First-principles data

We ran HSE06 on ZrPt2S2Se4 (C2/m) (in the ZrSn2S2Se4 lattice) and found that its calculated bandgap is 1.3 eV.
We ran r²SCAN on TaTiW4Mo2 (P-4m2) and found that its theoretical density is 15.02 g/cm^3, its average distance from each atom to its closest neighbor is 2.745 Å, its lattice parameter a is 4.487 Å, its lattice constant c is 6.349 Å and its average distance from the Ti site to its 8 nearest neighbors is 2.743 Å.
When Y3PtZn2 (P-3m1) is calculated with HSE06, the atomic volume is 22 Å³/atom.
When GdAuF6 (R-3) is calculated with PBEsol, the E_form is -2.4 eV atom⁻¹.